DFT results

- LaRhPdSbAs, slab model of the (100) surface, ~9 Å thick, indexed on the ordered crystal's axes, outermost Rh replaced by Ir: HSE03 computed VBM–CBM gap 0.00 eV
- Pb3SSeTe (space group P3m1, No. 156), point defect As(Se) (site 2 of 2), 1/6 substitution: r2SCAN+rVV10 (remark: doubtful) substitution energy 1.69 eV